Calculated properties

1. wurtzite GaN with In on 8.33% of the cation sites, (0001) film at +3% biaxial strain, one quasi-random Ga44In4N48 cell: DFT (PBEsol) (remark: the same calculation in r2SCAN+rVV10 missed its lab check) in-plane optical dielectric constant (perpendicular to c) 6.43, ε_zz^∞ (z ∥ c) 6.41
2. amorphous SiO2 of ordinary density, built by bond switching, one Ar atom, at one cell's bottleneck, in a ring of 12 Si and 12 O atoms, centred 2.53 Å from the nearest atom of the undisturbed glass, closest contact Ar to O 2.74 Å: r2SCAN+rVV10 (remark: this method missed its lab check on average over such films; the glass is a bond-switching model) permeation activation energy E_P (maximum along the most favorable pathway through the glass, measured from the free gas) 0.36 eV, E_TS − E_min for diffusion (TS: highest point of the easiest path through the glass, min: lowest-energy site) 0.62 eV, zero-point energy (ZPE) correction to the energy barrier for permeation 0.02 eV
3. bare Ru(0001) slab, reaction PhSH → S* + C6H5* + H* (in which further bonds part too; PhSH = benzenethiol), A = 1.01 nm², P = 10 Pa: transition-state theory on optB88-vdW//r2SCAN+rVV10 (remark: r2SCAN+rVV10 missed its lab check on sticking probabilities; with estimated vibrations) log10 of the first-order rate constant for reaction of the adsorbed species, in s⁻¹, at 250 °C 8.4
4. Ge dangling bond back-bonded to three Ge atoms near the GeO2/Ge(001) interface, 0.9 Å into the Ge from interface 1, total charge +1, reaction: Ge-H + H on an anion → bare Ge + H2: HISS (remark: one path at one site in one model; not checked against measurements) ΔE_rxn 1.45 eV
5. cubic Al2Lu (space group No. 227): r2SCAN + defect scattering theory (remark: not checked against measurements; this defect holds the excess only below a site fraction of about 2e-13 at 400 °C) ρ_0 per at.% excess Lu (dilute limit, Al vacancies) 74.4 uOhm cm
6. Rh substituting for Mo in free-standing monolayer 2H-MoSe2: rev-vdW-DF2 (remark: a lower bound, as the guest's own compounds aren't counted; not checked against measurements) defect formation energy in the neutral charge state, Mo-rich limit, bulk fcc Rh as the Rh reservoir 2.93 eV, defect formation energy in the neutral charge state, Se-rich limit, bulk fcc Rh as the Rh reservoir 1.08 eV
7. amorphous indium gallium zinc oxide with an atomic ratio of In:Ga:Zn = 2:1:2, Zn atom (neighbours O at 1.97, 1.97 and 2.13 Å; nearest metal Ga at 2.84 Å; 1.9 Å from the defect) with the most spin in its sphere at an O vacancy (charge +1; the missing O was bonded to 2 In, 1 Ga and 1 Zn; nearest metals Zn at 1.9 Å, In at 2.2 Å, Ga at 2.4 Å, In at 2.6 Å and Zn at 3.1 Å): HSE06 on r2SCAN geometries (remark: not checked against measurements; a learned potential made the glass; it may ionize in a larger cell; the isotropic part lacks core polarization; this form is never the stable one in HSE06) isotropic value of the ⁶⁷Zn hyperfine A tensor 408 MHz, ⁶⁷Zn HFC tensor principal value of least magnitude 400 MHz, ⁶⁷Zn hyperfine principal value (intermediate in magnitude) 402 MHz, principal ⁶⁷Zn HFCC (largest in magnitude) 422 MHz
8. the reaction CH3CH2CH* → CH3CH2C* + H* on Al-terminated Al3Ta(110): optB88-vdW//rev-vdW-DF2 (remark: not checked against measurements) energy of reaction with all species adsorbed separately 0.56 eV
9. sapphire (Al2O3), (H_{i} + C_{Al}) complex, charge +2, C1 symmetry, local vibrational mode: the 4th highest of 6, a bend or wag of H across its bond to O: DFT (r2SCAN) (remark: may depend on the cell's size and k-points) mode kinetic energy fraction on the defect H 0.94, fraction of the mode's kinetic energy on one O atom 1.01 Å from the defect H atom 0.03, angle of the mode eigenvector to the crystallographic c axis at the defect's hydrogen atom 56 degrees
10. amorphous indium gallium zinc oxide with an atomic ratio of In:Ga:Zn = 4:2:3, O atom (neighbours Ga at 1.80 Å (which has 4 O), Ga at 1.84 Å (3 O), In at 2.21 Å (6 O); 2.9 Å from the defect) at an O vacancy (charge +1; the missing O was bonded to 1 In, 1 Ga and 2 Zn; nearest metals Ga at 1.9 Å, Zn at 2.2 Å, Zn at 2.2 Å, In at 2.9 Å and Ga at 3.2 Å): LAK on r2SCAN geometries (remark: not checked against measurements; a learned potential made the glass; this form is never the stable one in HSE06) ¹⁷O Fermi contact term -31.9 MHz, smallest-magnitude ¹⁷O A-tensor principal component -23.3 MHz, ¹⁷O hyperfine principal value (intermediate in magnitude) -23.5 MHz, ¹⁷O hyperfine coupling A_zz (largest-magnitude principal value) -48.9 MHz
11. reaction of adsorbed CoH(PF3)4 with adsorbed H to form adsorbed Co(PF3)4 and adsorbed H2 on the Si-terminated (111) facet of CoSi2: RPBE//rev-vdW-DF2 (remark: probably too high; only an estimate, as no saddle converged) ΔE‡ from the separately adsorbed reactants 1.21 eV
12. amorphous InGaZnO4 (a-InGaZnO4), Ga atom (bonded to 4 O; 3.02 Å from the defect) at an O vacancy holding one H (charge -1; as H on metal; the missing O was bonded to 1 Ga and 2 Zn; nearest metals Zn at 1.9 Å, Ga at 2.0 Å, Zn at 2.1 Å, Ga at 2.6 Å and Zn at 2.9 Å): DFT (r2SCAN) (remark: such values missed their lab check; a learned potential made the glass; metals trap two of the electrons, and in HSE06 such forms are almost never as stable as charge +1; includes a lasting rearrangement of the glass) C_Q(⁷¹Ga) -17.0 MHz, asymmetry parameter of the nuclear quadrupole interaction 0.79
13. bare Mo(110) slab, reaction TaCl5 → TaCl4* + Cl* at a full inhibitor layer of butanethiol (bound by BuSH → C4H9S* + ½ H2; 5.9 per nm²), 1.54 nm² supercell: rev-vdW-DF2//r2SCAN+rVV10 (remark: not checked against measurements; its electronic state is in doubt; the inhibitors move aside, over an unknown barrier; the top may be a constrained point on the way into the layer) transition-state energy relative to the separated reactants 2.68 eV
14. N on O's site in amorphous Ga-Zn oxide (Ga:Zn = 1:5), at an O site originally bonded to Zn at 1.82 Å, Zn at 2.05 Å, Zn at 2.12 Å, Zn at 2.18 Å: HSE06 (relaxed in HSE06) (remark: a learned potential made the glass; not checked against measurements, and a related check on crystals missed; one site in one model) E_CBM - E(0/1+) 1.58 eV, E_CBM - E(1−/0) 1.01 eV, E(1−/1+) - E_VBM 1.22 eV, E(0/1+) - E_VBM 0.94 eV, E(1−/0) - E_VBM 1.51 eV
15. β-phase Si3N4(0001) covered by 6.0 OH and 6.0 NH per nm², reaction O-H* + HfCp(OMe)3 → O-Hf(C5H5)(OMe)2* + MeOH (HfCp(OMe)3 = (cyclopentadienyl)trimethoxohafnium), 1.50 nm² supercell: r2SCAN+rVV10 (remark: this method missed its lab check on barriers; the slab has a lower form) activation energy E_a referenced to the adsorbed state 0.30 eV, transition-state energy relative to the separated reactants -0.96 eV
16. amorphous In-Zn-O with In:Zn = 1:1, O atom (bonded to 3 In and 1 Zn at 2.08 to 2.25 Å), defect-free quenched configuration #2: r2SCAN with semicore states (remark: such values missed their lab check; a learned potential made the glass) ¹⁷O C_Q -2.87 MHz
17. 3C-SiC (space group F-43m), Au on Si's site, neutral, 3 unpaired electrons: HSE06 (partly with r2SCAN force constants) + T-matrix (remark: not checked against measurements; leaves out scattering by the defect's spin or reorientation; from a small supercell, whose images affect the defect strongly) resonance frequency for phonon scattering 3.0 THz
18. wurtzite GaN with B on 16.7% of the cation sites, (0001) film at 0% biaxial strain, one quasi-random Ga40B8N48 cell, single domain: r2SCAN+rVV10 frozen-ion elastic constant C33 502 GPa
19. free-standing (112) slab of tetragonal (P42/nmc) ZrO2 with 8 cation layers, bare slab, lateral cell dimensions optimized, areas based on the original cut, indices in the 3.6 × 3.6 × 5.2 Å basis: r2SCAN on r2SCAN+rVV10 geometries (remark: not checked against measurements) bulk energy difference ΔE, parent phase minus monoclinic (P21/c) phase 79.8 meV per cation
20. perovskite-structured KTaO3, (001) film at +3% biaxial strain, space group Amm2, pseudocubic axes a ≤ b, single domain at 0 K and fixed strain: r2SCAN+rVV10 with PBEsol's Born charges and ε∞ (remark: this method missed its lab check; the soft mode is very sensitive to the pseudopotentials) minimum eigenvalue of the total (electronic + ionic) dielectric tensor 20.2, middle eigenvalue of ε_static 29.1, largest eigenvalue of the static dielectric tensor 35.3
21. amorphous In-Ga-O with In:Ga = 1:5, O vacancy (charge +1; the missing O was bonded to 1 In and 2 Ga; nearest metals Ga at 1.5 Å, Ga at 2.5 Å, In at 2.6 Å, In at 3.4 Å and Ga at 3.6 Å): LAK on r2SCAN geometries (remark: not checked against measurements; a learned potential made the glass; this form is never the stable one in HSE06) rms width of the whole ESR spectrum from In, Ga and H hyperfine coupling 136.1 mT, rms EPR linewidth ΔB_rms (whole pattern, In, Ga and H hyperfine structure, top-contributing nucleus left out) 15.2 mT, normalized participation ratio of the spin density (~180-atom cell) 0.024
22. amorphous In-Zn-O with In:Zn = 1:3, Zn atom (bonded to 4 O; 3.40 Å from the defect) at interstitial H (charge -1; as a hydroxyl; nearest metals Zn at 2.4 Å, Zn at 2.4 Å, In at 2.5 Å, In at 2.6 Å and Zn at 3.4 Å): DFT (r2SCAN) (remark: such values missed their lab check; a learned potential made the glass; it may ionize in a larger cell; metals trap two of the electrons, and in HSE06 such forms are almost never as stable as charge +1) ⁶⁷Zn C_Q -23.2 MHz, asymmetry parameter of the nuclear quadrupole interaction 0.44
23. orthorhombic Pd5In3 (space group No. 55), r²SCAN geometry, c < a < b setting: DFT (r2SCAN) v_F (Fermi-surface average) 5.67 ×10⁵ m/s
24. RhH(CO)4 on Rh(111): rev-vdW-DF2 (remark: a bond is so stretched that an adsorbate may be little more than its pieces; some starts fell apart, so it may be short-lived) adsorption-induced change in zero-point energy -0.05 eV, net QTAIM charge on the adsorbate -0.54 e, Δφ on adsorption at 1.01 nm² per adsorbate 0.48 eV, highest unscaled harmonic adsorbate frequency ω_max 2039 cm^-1